Relaxed structures from a DFT study of N on O's site near the interface of amorphous HfO2 on amorphous InGaZn4O7

They can include metastable forms and reference structures, such as a clean host or a free molecule. Learned potentials proposed many of the starting structures, and made any amorphous part.

A periodic cell (Ga11Hf40In11NO156Zn44, net moment 1 μB), relaxed in r2SCAN:
263
Lattice="11 0 0 0 11 0 0 0 26.5684" pbc="T T T"
O 2.943 6.435 0.582
O 10.906 7.114 0.568
In 1.502 2.55 0.81
O 4.447 0.196 0.91
O 9.601 9.507 0.919
Zn 10.952 10.886 0.99
Zn 7.238 7.207 1.137
O 6.527 9.107 1.054
O 1.75 9.952 1.093
Zn 5.875 1.833 1.228
O 6.121 5.596 1.337
Zn 2.866 8.376 1.284
O 1.279 4.502 1.414
In 7.917 10.519 1.659
O 10.766 1.621 1.986
Zn 4.341 5.987 1.95
Zn 10.096 7.926 2.195
Zn 3.007 10.979 2.225
O 7.678 1.432 2.401
O 2.517 1.842 2.491
O 5.359 3.135 2.558
O 8.811 4.138 2.664
Zn 6.827 4.345 2.695
Ga 9.206 2.374 2.777
O 8.33 7.318 2.783
O 4.078 7.79 2.794
Zn 5.513 8.966 2.807
Zn 1.389 5.192 3.174
O 3.401 5.404 3.583
O 0.048 6.543 3.618
O 6.942 9.975 3.637
Zn 0.87 1.916 3.704
In 3.68 3.212 3.718
O 10.222 9.209 3.907
O 3.993 10.529 3.867
In 8.95 5.746 4.107
Zn 5.754 0.355 4.39
O 1.647 3.575 4.397
O 9.915 1.897 4.508
O 2.144 8.39 4.543
O 7.003 4.903 4.599
Ga 3.511 7.005 4.631
Zn 8.207 8.803 4.592
Zn 10.149 10.969 4.738
Ga 0.36 7.978 4.754
O 1.287 0.33 5.058
O 4.949 2.088 5.05
Ga 2.748 10.049 5.137
Zn 6.321 3.383 5.496
O 5.041 7.453 5.566
O 8.221 7.214 5.678
O 10.005 4.991 5.83
Zn 1.003 4.726 5.884
Zn 9.532 3.099 6.107
Zn 6.463 6.174 6.08
O 8.855 10.364 6.076
O 2.387 6.125 6.211
O 5.98 10.873 6.361
Ga 1.169 1.381 6.621
O 0.068 7.935 6.561
O 7.74 2.429 6.711
Zn 5.35 8.993 6.718
Zn 4.655 1.32 6.801
O 3.314 9.538 6.844
Ga 7.668 0.511 6.923
O 0.447 3.033 6.9
O 5.329 4.549 6.882
In 9.435 6.582 7.324
O 2.825 1.154 7.402
Zn 10.206 9.579 7.375
Zn 3.667 5.291 7.491
Zn 1.948 7.667 7.552
O 0.039 0.353 7.665
O 7.627 5.522 7.974
O 6.329 8.34 8.311
In 6.58 3.663 8.418
O 5.215 2.038 8.519
Ga 2.667 10.482 8.452
O 7.687 0.277 8.735
Zn 0.626 3.896 8.705
O 10.695 5.595 8.715
O 9.394 8.405 8.745
O 3.449 6.917 8.824
O 1.419 9.138 8.781
O 2.592 4.163 8.879
Zn 3.296 2.373 9.222
Ga 0.225 0.939 9.419
Zn 4.63 8.361 9.417
Zn 5.747 0.554 9.624
In 6.738 6.46 9.605
O 4.19 10.258 9.582
O 2.027 0.785 9.825
O 10.667 2.611 9.809
In 7.701 9.351 9.789
O 5.335 4.905 10.035
In 10.947 8.957 10.309
Zn 8.275 1.359 10.43
O 7.366 3.122 10.415
In 3.281 5.528 10.447
O 10.097 10.897 10.379
Ga 10.293 5.922 10.457
O 6.051 8.015 10.832
O 8.44 6.126 10.877
O 4.065 2.101 11.047
O 0.559 7.12 11.051
O 6.909 10.994 11.095
Zn 5.57 3.361 11.36
O 8.947 8.878 11.497
In 3.334 10.99 11.526
Zn 8.427 4.266 11.628
O 10.427 4.555 11.715
Zn 10.771 2.624 11.769
O 1.589 9.797 11.913
O 2.291 4.601 12.082
O 3.721 6.899 12.095
Zn 2.07 7.957 12.166
O 9.09 1.596 12.311
Zn 9.419 10.628 12.256
Zn 2.738 2.671 12.398
Zn 8.32 7.388 12.534
Ga 5.181 7.956 12.552
O 4.725 9.745 12.586
O 1.02 1.812 12.973
Zn 6.397 10.784 12.95
Zn 0.582 5.438 13.059
O 5.148 4.008 13.174
O 6.562 7.039 13.403
O 3.724 0.937 13.47
O 8.189 4.097 13.559
Zn 3.488 5.114 13.619
Zn 1.056 10.857 13.685
O 6.552 1.614 13.804
O 1.401 7.112 13.771
Ga 8.286 2.265 13.888
Zn 6.489 5.096 13.948
O 9.561 6.657 13.865
O 10.221 9.966 13.893
Zn 10.754 8.109 14.333
O 7.188 9.595 14.296
O 2.953 3.205 14.39
O 10.947 4.256 14.621
Zn 4.09 10.261 14.596
Hf 4.811 2.238 14.681
O 4.537 8.211 14.729
O 2.194 9.718 14.871
Hf 1.138 2.674 14.985
O 9.348 1.529 15.207
Hf 9.277 5.229 15.299
O 3.121 5.749 15.45
Hf 2.6 7.706 15.4
Hf 8.774 10.311 15.399
Hf 6.536 7.849 15.517
O 0.997 0.841 15.621
O 7.266 5.884 15.589
O 4.774 0.69 16.031
O 5.108 3.76 16.062
O 8.491 8.331 16.118
O 8.197 3.737 16.23
O 0.665 7.934 16.154
O 7.546 0.467 16.541
O 10.266 9.975 16.674
O 1.857 3.28 16.805
Hf 1.329 10.243 16.861
O 5.414 6.577 17.013
O 5.905 9.109 17.017
Hf 3.396 4.621 17.132
O 9.798 5.99 17.074
O 2.928 8.761 17.168
Hf 8.746 2.055 17.253
Hf 6.618 4.728 17.365
Hf 10.137 7.977 17.483
Hf 5.858 0.079 17.662
O 1.983 0.638 18.106
O 10.277 3.483 18.077
Hf 4.498 7.937 18.167
O 10.194 1.009 18.311
O 2.988 6.231 18.333
O 7.293 2.921 18.37
Hf 0.948 2.252 18.51
O 4.914 4.298 18.509
O 0.42 9.295 18.668
O 7.715 5.862 18.752
O 8.782 8.669 18.921
O 7.542 0.351 18.999
O 4.732 9.89 18.975
O 5.101 1.502 19.196
O 2.347 3.79 19.183
Hf 9.619 5.099 19.156
O 0.209 6.682 19.2
Hf 9.372 10.606 19.601
O 5.618 7.401 19.822
Hf 4.209 3.229 20.079
Hf 1.838 5.658 20.054
Hf 7.675 7.611 20.218
Hf 7.256 2.037 20.339
O 8.694 3.652 20.444
Hf 1.126 8.849 20.439
O 0.71 1.941 20.519
Hf 4.404 10.998 20.575
O 10.992 4.624 20.724
O 2.728 7.539 20.672
O 2.451 10.331 20.727
O 9.023 1.154 20.874
O 9 6.374 20.936
O 5.918 3.46 21.096
O 10.901 10.369 21.072
O 3.406 1.687 21.243
O 3.499 4.895 21.24
O 8.403 9.55 21.293
O 6.218 0.535 21.405
Hf 10.123 2.741 21.529
Hf 4.712 7.413 21.673
O 4.808 9.449 21.866
Hf 1.658 0.76 21.996
O 10.99 7.928 22.013
O 6.786 7.958 22.092
O 1.383 5.857 22.335
Hf 10.204 5.891 22.472
O 5.75 5.929 22.631
Hf 6.749 10.014 22.595
O 7.757 2.51 22.716
O 1.662 2.938 22.885
Hf 10.015 9.892 22.922
O 10.847 1.1 23.022
Hf 6.495 4.1 22.976
Hf 2.792 4.484 23.116
O 1.391 9.705 23.12
O 10.292 3.913 23.205
O 3.589 7.44 23.375
O 8.292 5.495 23.47
Hf 1.548 7.665 23.454
O 4.586 3.542 23.598
O 8.331 10.881 23.615
O 8.926 8.255 23.759
O 2.617 0.697 23.914
Hf 7.151 7.117 24.059
O 5.716 0.642 24.232
O 6.19 8.948 24.397
O 10.941 6.715 24.479
Hf 7.692 1.526 24.605
Hf 0.383 2.481 24.554
O 2.417 5.666 24.75
Hf 4.067 1.923 24.842
Zn 9.069 4.179 24.914
O 10.719 9.785 24.941
O 7.142 3.607 24.98
O 9.456 2.108 25.186
O 5.648 6.153 25.216
O 2.028 8.311 25.327
Hf 1.83 10.368 25.269
O 2.299 2.983 25.436
Hf 3.901 7.072 25.399
O 10.89 4.167 25.737
Hf 9.847 8.12 25.667
Hf 5.586 10.158 25.922
O 8.098 7.182 25.954
N 3.76 0.257 26.142
O 0.769 0.971 26.066
Zn 5.916 4.49 26.271
Hf 1.058 5.687 26.347
O 7.112 0.522 26.44
O 4.998 2.798 26.36
O 4.349 8.62 26.481

A periodic cell (Ga11Hf40In11NO156Zn44, charge +2, net moment 1 μB), relaxed in r2SCAN:
263
Lattice="11 0 0 0 11 0 0 0 26.5684" pbc="T T T"
O 7.036 0.72 0.019
In 2.548 2.637 0.569
O 2.989 6.67 0.584
O 10.899 7.046 0.634
O 6.421 9.042 0.778
Zn 10.866 10.985 0.832
O 9.509 9.496 0.925
O 4.508 0.228 1.034
Zn 7.187 7.196 1.098
O 1.741 9.963 1.124
Zn 5.949 1.938 1.2
O 1.657 4.437 1.218
O 6.068 5.588 1.348
Zn 2.593 8.336 1.519
In 7.761 10.37 1.714
Zn 4.305 6.005 1.953
Zn 10.021 7.924 2.19
O 10.349 1.143 2.301
Zn 2.973 10.918 2.339
O 2.495 1.796 2.476
O 5.223 3.152 2.47
O 8.666 3.933 2.746
Zn 6.72 4.346 2.705
O 8.316 7.174 2.716
O 7.348 1.205 2.783
O 3.953 7.768 2.809
Ga 8.948 2.165 3.033
Zn 1.365 5.104 2.991
Zn 0.733 1.935 3.456
O 3.372 5.348 3.575
O 0.071 6.424 3.626
Zn 5.316 8.765 3.587
O 6.916 9.74 3.642
In 3.614 3.181 3.759
O 10.186 9.105 3.926
O 4.029 10.493 3.942
In 8.899 5.672 4.081
Zn 5.933 0.475 4.233
O 1.525 3.53 4.271
O 6.909 4.935 4.583
O 2.093 8.389 4.557
Zn 10.206 10.939 4.639
O 9.826 1.877 4.691
Ga 3.378 6.92 4.666
Zn 8.252 8.821 4.728
Ga 0.332 7.884 4.754
O 1.279 0.318 5.004
O 4.942 2.135 5.032
Ga 2.713 10.045 5.175
O 5.019 7.585 5.367
Zn 6.292 3.428 5.546
O 8.176 7.176 5.697
Zn 0.936 4.706 5.77
O 9.946 4.981 5.83
Zn 6.408 6.232 6.045
O 8.868 10.361 6.039
Zn 9.51 3.103 6.198
O 2.36 6.076 6.151
O 6.004 10.887 6.241
Ga 1.144 1.392 6.549
O 0.051 7.894 6.568
Zn 4.653 1.268 6.745
O 7.688 2.449 6.748
Zn 5.296 9.022 6.781
Ga 7.669 0.509 6.888
O 0.486 3.064 6.882
O 5.323 4.648 6.889
O 3.309 9.52 6.858
O 2.81 1.125 7.32
In 9.407 6.565 7.334
Zn 10.219 9.59 7.363
Zn 3.623 5.288 7.505
O 10.998 0.398 7.614
Zn 1.875 7.648 7.6
O 7.648 5.489 8.029
O 6.218 8.299 8.319
In 6.545 3.679 8.441
Ga 2.656 10.493 8.445
O 5.183 2.043 8.471
O 7.636 0.259 8.695
Zn 0.631 3.915 8.686
O 10.729 5.629 8.7
O 3.384 6.908 8.736
O 9.347 8.424 8.714
O 1.348 9.194 8.745
O 2.591 4.169 8.898
Zn 3.287 2.372 9.202
Ga 0.216 0.967 9.37
Zn 5.73 0.564 9.599
In 6.756 6.482 9.614
Zn 4.551 8.306 9.595
O 4.171 10.252 9.589
O 2.023 0.821 9.771
O 10.662 2.637 9.784
In 7.68 9.372 9.792
O 5.337 4.936 10.045
In 10.891 8.988 10.286
O 10.066 10.946 10.333
Zn 8.281 1.36 10.422
O 7.359 3.125 10.414
In 3.278 5.564 10.431
Ga 10.319 5.939 10.449
O 8.474 6.123 10.873
O 6.216 8.074 10.857
O 4.057 2.128 11.036
O 0.559 7.169 11.014
O 6.903 0.036 11.075
Zn 5.571 3.373 11.373
In 3.348 0.021 11.528
O 8.981 8.913 11.489
Zn 8.47 4.265 11.61
O 3.749 7.328 11.563
Zn 10.789 2.628 11.747
O 10.499 4.572 11.7
O 1.567 9.901 11.917
Zn 2.039 8.045 12.111
O 2.432 4.709 12.166
O 9.111 1.611 12.304
Zn 9.473 10.656 12.257
Zn 2.761 2.701 12.415
Zn 8.329 7.41 12.512
Ga 5.202 8.01 12.545
O 4.771 9.805 12.598
Zn 6.451 10.803 12.945
O 1.04 1.861 12.971
Zn 0.629 5.451 13.065
O 5.171 3.989 13.203
O 6.561 7.022 13.365
O 3.745 0.962 13.467
O 8.227 4.101 13.538
O 1.475 7.133 13.714
Zn 1.076 10.874 13.699
O 6.59 1.609 13.83
Zn 3.519 4.975 13.811
Ga 8.317 2.273 13.889
Zn 6.529 5.096 13.919
O 9.579 6.672 13.851
O 10.241 9.968 13.896
Zn 10.788 8.108 14.309
O 7.208 9.575 14.288
O 2.959 3.158 14.436
O 10.976 4.28 14.621
O 4.541 8.141 14.633
Zn 4.109 10.259 14.575
Hf 4.841 2.2 14.71
O 2.23 9.716 14.88
Hf 1.123 2.664 15.005
O 9.379 1.53 15.205
Hf 9.295 5.241 15.289
Hf 2.617 7.692 15.386
Hf 8.791 10.289 15.405
O 3.099 5.731 15.529
Hf 6.55 7.833 15.503
O 1.003 0.82 15.619
O 7.275 5.876 15.573
O 4.805 0.651 16.038
O 5.107 3.744 16.085
O 0.673 7.905 16.127
O 8.494 8.317 16.13
O 8.214 3.735 16.218
O 7.585 0.442 16.571
O 10.289 9.948 16.673
O 1.858 3.251 16.822
Hf 1.351 10.214 16.855
O 5.436 6.556 17.022
O 5.892 9.086 16.994
O 9.804 5.975 17.081
Hf 8.788 2.054 17.236
Hf 3.399 4.58 17.205
O 2.947 8.713 17.165
Hf 6.626 4.701 17.355
Hf 10.152 7.96 17.483
Hf 5.887 0.042 17.679
O 2.011 0.596 18.104
O 10.303 3.453 18.064
Hf 4.512 7.9 18.182
O 10.204 0.979 18.321
O 7.324 2.884 18.364
O 3.022 6.201 18.397
Hf 0.971 2.205 18.509
O 4.946 4.263 18.542
O 0.442 9.263 18.669
O 7.727 5.838 18.765
O 7.554 0.292 19.047
O 8.804 8.635 18.954
O 4.767 9.851 19
O 5.125 1.472 19.228
O 2.39 3.747 19.186
Hf 9.654 5.066 19.153
O 0.234 6.635 19.213
Hf 9.398 10.585 19.627
O 5.599 7.342 19.863
Hf 4.235 3.204 20.122
Hf 1.864 5.613 20.091
Hf 7.676 7.524 20.188
Hf 7.299 2.016 20.326
Hf 1.143 8.812 20.439
O 0.749 1.854 20.505
O 8.744 3.606 20.458
Hf 4.441 10.972 20.601
O 0.028 4.566 20.716
O 2.72 7.485 20.743
O 2.494 10.276 20.794
O 9.054 1.135 20.91
O 9.007 6.314 20.933
O 5.986 3.483 21.082
O 10.95 10.344 21.106
O 3.447 1.651 21.311
O 3.484 4.805 21.308
O 8.476 9.555 21.355
O 6.252 0.543 21.453
Hf 10.203 2.709 21.543
Hf 4.726 7.414 21.73
O 4.894 9.433 21.878
Hf 1.67 0.725 22.023
O 0.006 7.882 21.992
O 6.838 7.893 22.094
O 1.372 5.761 22.38
Hf 10.187 5.823 22.479
Hf 6.841 9.977 22.562
O 7.781 2.522 22.795
O 1.53 2.861 22.799
O 5.667 5.957 22.836
Hf 6.535 4.129 22.943
Hf 10.036 9.927 22.968
O 10.847 1.046 23.089
O 10.232 3.883 23.221
Hf 2.721 4.375 23.183
O 1.343 9.678 23.224
Hf 1.499 7.585 23.424
O 3.534 7.619 23.387
O 4.619 3.472 23.51
O 8.247 5.495 23.47
O 8.337 10.905 23.678
O 8.945 8.308 23.825
O 2.728 0.611 23.968
Hf 7.163 7.144 24.131
O 5.76 0.69 24.295
O 10.86 6.626 24.43
O 6.274 9.014 24.411
Hf 7.747 1.581 24.614
Hf 0.368 2.461 24.632
Hf 4.158 1.893 24.654
O 2.514 5.74 24.743
O 7.054 3.648 25.025
Zn 9.061 4.243 24.96
O 2.374 3.106 25.089
O 10.702 9.88 25.07
O 9.459 2.141 25.316
Hf 1.826 10.24 25.282
O 5.586 6.423 25.396
Hf 3.822 7.306 25.379
O 1.675 8.13 25.38
O 10.917 4.223 25.702
Hf 9.901 8.106 25.691
O 3.816 9.303 25.758
Hf 5.622 10.225 25.89
O 8.178 7.093 25.965
O 0.974 1.045 26.102
Zn 5.809 4.607 26.222
Hf 1.086 5.724 26.281
O 4.704 2.965 26.383
N 3.853 0.679 26.49

A periodic cell (Ga11Hf40In11NO156Zn44, charge +5), relaxed in r2SCAN:
263
Lattice="11 0 0 0 11 0 0 0 26.5684" pbc="T T T"
O 7.063 0.554 0.052
Zn 10.255 0.409 0.198
O 10.776 7.069 0.608
O 9.556 9.632 0.633
In 1.454 2.485 0.8
O 2.947 6.498 0.83
O 6.387 9.115 1.079
Zn 7.312 7.181 1.17
Zn 6.313 1.998 1.289
O 1.337 4.444 1.427
O 6.246 5.559 1.418
O 2.049 9.701 1.584
In 7.941 10.414 1.741
O 10.768 1.635 1.817
Zn 4.456 5.82 2.009
Zn 3.372 0.102 2.096
Zn 2.749 8.036 2.163
Zn 10.163 7.977 2.199
O 2.633 1.82 2.418
O 7.862 1.376 2.465
O 5.527 3.063 2.66
O 8.916 4.148 2.685
Ga 9.349 2.397 2.794
Zn 6.939 4.357 2.799
O 8.397 7.382 2.78
O 4.409 7.544 3.016
Zn 5.654 8.88 3.022
Zn 1.467 5.076 3.215
Zn 0.995 1.801 3.633
O 3.483 5.27 3.626
O 0.171 6.493 3.587
In 3.782 3.128 3.745
O 7.094 9.951 3.677
O 4.202 10.447 3.736
O 10.36 9.161 3.862
In 9.066 5.763 4.116
O 2.299 8.296 4.339
Zn 5.91 0.364 4.41
O 1.747 3.452 4.4
O 10.105 1.851 4.463
O 7.141 4.885 4.669
Ga 0.501 7.92 4.721
Zn 8.362 8.824 4.703
Zn 10.296 10.922 4.702
Ga 3.689 6.81 4.775
O 1.445 0.274 4.997
Ga 2.883 9.984 5.011
O 5.046 2.027 5.069
Zn 6.427 3.34 5.514
O 8.381 7.191 5.678
O 5.165 7.353 5.721
O 10.133 4.962 5.815
Zn 1.118 4.653 5.887
O 9.002 10.333 6.047
Zn 9.653 3.07 6.094
O 2.506 6.065 6.196
Zn 6.621 6.122 6.177
O 6.114 10.835 6.348
O 0.237 7.908 6.519
Ga 1.29 1.354 6.569
O 7.87 2.38 6.654
Zn 5.444 8.979 6.739
O 3.398 9.509 6.73
Zn 4.777 1.269 6.828
Ga 7.81 0.481 6.904
O 0.556 2.996 6.895
O 5.395 4.459 6.88
In 9.558 6.556 7.327
O 2.931 1.126 7.36
Zn 10.395 9.552 7.373
Zn 3.78 5.251 7.54
O 0.134 0.36 7.616
Zn 2.043 7.632 7.573
O 7.685 5.513 7.939
O 6.44 8.327 8.305
In 6.619 3.657 8.446
Ga 2.743 10.47 8.389
O 5.298 2.005 8.538
O 7.792 0.271 8.712
Zn 0.702 3.862 8.712
O 10.767 5.554 8.715
O 9.507 8.381 8.692
O 1.481 9.146 8.723
O 3.517 6.904 8.811
O 2.662 4.152 8.873
Zn 3.366 2.361 9.214
Ga 0.297 0.933 9.387
Zn 4.709 8.347 9.392
O 4.267 10.243 9.504
Zn 5.842 0.502 9.601
In 6.809 6.449 9.59
In 7.81 9.339 9.739
O 2.105 0.773 9.774
O 10.766 2.597 9.841
O 5.378 4.912 9.998
In 0.015 8.948 10.291
O 10.174 10.875 10.335
Zn 8.332 1.395 10.384
O 7.411 3.148 10.41
In 3.313 5.512 10.449
Ga 10.361 5.907 10.455
O 6.123 8.007 10.799
O 8.502 6.131 10.851
O 0.652 7.108 10.99
O 4.075 2.138 11.058
O 7.006 10.979 11.073
Zn 5.605 3.375 11.363
In 3.393 0.029 11.466
O 9.006 8.854 11.455
Zn 8.474 4.294 11.641
O 10.476 4.569 11.744
Zn 10.842 2.636 11.806
O 1.65 9.824 11.874
O 2.309 4.615 12.098
O 3.761 6.904 12.067
Zn 2.137 7.976 12.1
O 9.129 1.643 12.248
Zn 9.379 10.649 12.173
Zn 2.774 2.689 12.464
Zn 8.305 7.396 12.506
Ga 5.214 7.994 12.462
O 4.731 9.764 12.504
Zn 6.369 10.819 12.903
O 1.018 1.827 13.139
Zn 0.608 5.523 13.069
O 5.171 4.057 13.152
O 6.524 7.09 13.411
O 3.753 0.975 13.455
Zn 1.046 10.841 13.532
O 8.209 4.159 13.572
Zn 3.538 5.199 13.58
O 6.552 1.649 13.732
O 1.379 7.265 13.717
Ga 8.275 2.315 13.791
O 10.205 10.053 13.824
O 9.538 6.714 13.862
Zn 6.498 5.133 13.989
Zn 10.706 8.198 14.276
O 7.137 9.648 14.28
O 3.003 3.26 14.441
Zn 4.047 10.37 14.63
Hf 4.85 2.292 14.672
O 10.99 4.385 14.684
O 4.46 8.402 14.779
O 2.059 10.029 15.023
O 9.268 1.552 15.132
Hf 1.161 2.826 15.053
Hf 9.285 5.337 15.341
Hf 8.735 10.411 15.325
O 3.128 5.938 15.359
Hf 2.514 7.871 15.373
Hf 6.481 7.932 15.478
O 7.261 5.982 15.626
O 4.78 0.769 16.046
O 5.199 3.863 15.994
O 0.585 7.936 16.108
O 8.438 8.424 16.084
O 8.231 3.836 16.244
O 0.772 1.348 16.291
O 7.559 0.478 16.601
O 10.26 10.075 16.564
O 1.937 3.577 16.841
Hf 3.51 4.842 17.024
O 5.285 6.525 17.022
O 5.87 9.09 17.05
Hf 1.272 10.4 17.004
Hf 8.781 2.104 17.166
O 9.77 6.081 17.175
O 2.826 8.794 17.227
Hf 6.62 4.731 17.349
Hf 10.023 8.111 17.374
Hf 5.841 0.062 17.663
O 10.237 3.553 18.115
Hf 4.428 7.944 18.184
Hf 0.954 2.327 18.304
O 7.26 2.83 18.298
O 2.01 0.64 18.384
O 10.065 1.025 18.353
O 2.966 6.234 18.416
O 4.901 4.27 18.488
O 0.277 9.367 18.635
O 7.657 5.864 18.813
O 8.719 8.64 18.931
O 4.685 9.882 18.988
O 7.41 0.191 19.081
O 5.111 1.49 19.237
Hf 9.58 5.15 19.194
O 2.253 3.734 19.331
O 0.295 6.779 19.447
Hf 9.302 10.599 19.568
O 5.497 7.371 19.881
Hf 4.157 3.223 20.028
Hf 1.854 5.609 20.109
Hf 7.132 1.953 20.23
Hf 7.578 7.57 20.192
Hf 1.03 8.682 20.348
O 0.45 2.037 20.408
O 8.535 3.653 20.431
Hf 4.311 10.953 20.574
O 2.364 10.216 20.718
O 10.851 4.641 20.842
O 2.687 7.485 20.765
O 8.885 1.096 20.912
O 8.972 6.434 20.979
O 3.268 1.667 21.085
O 10.867 10.3 21.061
O 5.863 3.374 21.16
O 3.502 4.871 21.336
O 8.315 9.498 21.318
O 6.098 0.527 21.488
Hf 9.883 2.748 21.535
Hf 1.453 0.861 21.577
Hf 4.604 7.358 21.747
O 4.711 9.406 21.921
O 6.681 7.885 22.112
O 0.061 8.013 22.14
O 1.34 5.791 22.499
Hf 10.153 5.835 22.488
Hf 6.674 9.944 22.556
O 5.662 5.862 22.801
Hf 9.847 9.854 22.844
O 7.856 2.501 22.858
O 1.693 2.845 22.906
O 10.907 0.968 23.02
Hf 6.469 4.034 22.967
Hf 2.803 4.414 23.188
O 1.988 9.74 23.171
O 10.257 3.786 23.301
O 8.237 5.434 23.468
O 3.48 7.392 23.531
O 2.921 0.57 23.555
Hf 1.422 7.559 23.62
O 4.607 3.443 23.75
O 8.837 8.172 23.732
O 8.229 10.821 23.66
N 2.703 10.397 23.944
Hf 7.082 7.073 24.065
O 6.209 8.986 24.446
O 5.691 0.71 24.487
Hf 0.403 2.369 24.497
O 10.827 6.529 24.542
O 10.909 9.444 24.559
Hf 7.723 1.501 24.654
O 2.438 5.509 24.936
Zn 9.126 4.28 24.959
O 7.289 3.563 25.117
Hf 4.189 2.001 25.17
O 9.572 1.667 25.395
O 2.305 2.769 25.418
O 5.596 6.235 25.384
Hf 3.802 7.011 25.56
O 1.793 8.03 25.574
Hf 9.807 8.085 25.619
O 10.911 4.011 25.802
O 1.057 0.664 26.042
O 8.064 7.136 25.952
Hf 5.629 10.129 25.965
O 4.043 8.885 26.215
Hf 2.187 9.93 26.216
Zn 6.11 4.579 26.31
Hf 0.993 5.659 26.441
O 3.871 0.327 26.534
O 5.111 2.92 26.563
